Calculated properties

Q: What does r2SCAN give for a Lu–W defect pair (Lu<sub>Hf</sub>–W<sub>Hf</sub>) in monoclinic HfO<sub>2</sub> (q = +1) (remark: such values missed their lab check)?
A: The O 1s binding energy shift relative to defect-free bulk in the initial-state approximation (single atom 1.2 Å from the defect centre) is 0.80 eV, the O 1s binding energy shift relative to defect-free bulk in the initial-state approximation (single atom 1.3 Å from the defect centre) is 1.27 eV, the O 1s binding energy shift relative to defect-free bulk in the initial-state approximation (single atom 2.4 Å from the defect centre) is 1.51 eV, the initial-state O 1s BE shift vs. pristine bulk (one atom at 2.6 Å from the defect center, lower-valued of 2 distinct environments there) is -0.20 eV, the initial-state O 1s core-level shift (CLS, binding-energy scale) from pristine bulk for one atom in the shell 2.6 Å from the defect center, higher in value of the shell's 2 site classes is 0.38 eV and the O 1s binding energy shift relative to defect-free bulk in the initial-state approximation (single atom 2.7 Å from the defect centre) is 0.08 eV.